Computed values

## Sb diffusion along the coincidence interface of Rh(111) with Al-terminated α-Al2O3(0001), matched at 3:1 surface cells, rotated by 30°, Al2O3 strained by -2.2% and -2.2%
RPBE results
remark: the same calculation in r2SCAN missed its lab check; an idealized interface; the cell's two interfaces act on each other across the thin layer
relative energy of substitutional Sb, referenced to the most stable Sb state there: 0.00 eV
ΔE(Sb_Rh–V_Rh) vs. the lowest-energy Sb configuration there: 0.42 eV